TASK gives Fe$_{13}$Si$_{2}$ (100) [C2/m, no. 12] (11.3 Å film) a DOS within ~0.2 eV of E$_{F}$ of 0.538 states/eV per atom, a spin polarisation in the vicinity of the Fermi level of -46.40 % and a maximum local spin moment of 3.059 Bohr magnetons.
mBEEF predicts that AgAuSn (110) [F$\bar{4}$3m, no. 216] (6.8 Å film) has a DOS within ~0.2 eV of E$_{F}$ of 0.447 states/eV per atom.
r2SCAN+SOC predicts that W$_{5}$Mo (101) [P4/mmm, no. 123] (12.0 Å film) has a DOS within ~0.2 eV of E$_{F}$ of 0.611 states/eV per atom.
HSE06 predicts that Rh$_{2}$Sn (110) [Pnma, no. 62] (8.4 Å film) has a DOS within ~0.2 eV of E$_{F}$ of 0.514 states/eV per atom.
r2SCAN+SOC gives hexagonal ditantalum nitride [P$\bar{3}$1m, no. 162] a DOS within ~0.2 eV of E$_{F}$ of 0.319 states/eV per atom.
vdW-DF3-opt1 predicts that L12 TiIr$_{3}$ [Pm$\bar{3}$m, no. 221] has a DOS within ~0.2 eV of E$_{F}$ of 0.705 states/eV per atom and an average v$_{F}$ of 4.817 10⁵ m/s.
HISS+SOC gives the (001) surface of PdAgF4 [P21/c] (5.6 Å film) (remark: doubtful: a missing or small moment may come from starting with too little spin, or none) a DOS within ~0.2 eV of E$_{F}$ of 0.537 states/eV per atom.
r²SCAN gives a (110) film of ScSbSe (about 11 Å thick (on the ordered crystal's own axes)) a DOS within ~0.2 eV of E$_{F}$ of 0.422 states/eV per atom.
OFR2 gives SrInAlGe$_{2}$ [P3m1, no. 156] a DOS within ~0.2 eV of E$_{F}$ of 0.095 states/eV per atom.
r²SCAN predicts that D019 WIr$_{3}$ [P6$_{3}$/mmc, no. 194] has a DOS within ~0.2 eV of E$_{F}$ of 0.516 states/eV per atom.
r2SCAN+SOC predicts that Zr$_{2}$TaC$_{2}$N (11$\bar{2}$0) [P3m1, no. 156] (6.5 Å film) has a DOS within ~0.2 eV of E$_{F}$ of 0.404 states/eV per atom.
PBEsol predicts that a (010)-oriented film of Ca$_{2}$PdAu (about 9 Å thick (on the ordered crystal's own axes)) (remark: doubtful) has a DOS within ~0.2 eV of E$_{F}$ of 0.491 states/eV per atom.